DFT results

## monoclinic Al<sub>2</sub>B<sub>4</sub>As<sub>3</sub>PSb<sub>2</sub> (Cm)
LDA results
remark: doubtful: it includes the strain energy of another functional's geometry
enthalpy of mixing ΔH<sub>mix</sub> from the P3m1 end members AlB<sub>2</sub>P<sub>2</sub>Sb and AlB<sub>2</sub>As<sub>2</sub>Sb: -21.36 meV/atom

## tetragonal Ni<sub>6</sub>SnSe<sub>2</sub> (I4mm), (100) facet, 3.6 Å film
PBEsol results
electronic density of states near the Fermi level (within about 0.2 eV): 1.184 states/eV per atom

## monoclinic MgZn<sub>5</sub>STe<sub>4</sub>Se (Pm)
HSE06 results
enthalpy of mixing ΔH<sub>mix</sub> from the Pm end members MgZn<sub>5</sub>SSe<sub>5</sub> and MgZn<sub>5</sub>STe<sub>5</sub>: 16.18 meV/atom

## Zr2V3Pt (P63/mmc), (10-10) surface, 4.4 Å film
r2SCAN+SOC results
E<sub>vac</sub> − E<sub>F</sub>: 3.41 eV

## tetragonal Zr<sub>2</sub>MoGe<sub>2</sub> (P4/mbm)
PET-OMat-S (machine-learned potential) results
V/N: 18.0 Å^3/atom

## monoclinic Fe<sub>3</sub>Pt<sub>6</sub>Mn<sub>2</sub>Ni (C2/m)
PBEsol results
remark: not the ground state
V/N: 13.5 Å^3/atom

## tetragonal Cd<sub>2</sub>HgS<sub>2</sub>Te (I-4m2)
HSE06 results
computed width of the largest electronic gap close to E<sub>F</sub>: 0.973 eV
computed HOMO-LUMO energy gap ΔE<sub>HL</sub>: 0.973 eV

## In7GaAs5Sb3 (Pm), neutral As vacancy (site 5 of 5), 32-atom cell
r²SCAN results
computed HOMO-LUMO energy gap ΔE<sub>HL</sub>: 0.000 eV

## Nb3B2 (P4/mbm), Pb substituting for Nb (12-fold site), 4.17% Pb
r²SCAN results
electronic density of states near the Fermi level (within about 0.4 eV): 0.294 states/eV per atom

## rhombohedral Hf<sub>2</sub>ZrN<sub>2</sub> (R3m), C-on-N substitution (next to 3 Hf and 3 Zr), 1 in 14
v2-sregTM results
electronic density of states near the Fermi level (within about 0.4 eV): 0.418 states/eV per atom

## orthorhombic Fe<sub>2</sub>Pd<sub>6</sub>Cu (Fmmm), (100) facet, 5.8 Å film
r²SCAN results
remark: doubtful
spin polarization ratio near the Fermi energy: -39.88 %

## Rb2SrSn2S4 (C2/m)
r2SCANh results
computed band gap E<sub>g</sub>: 1.49 eV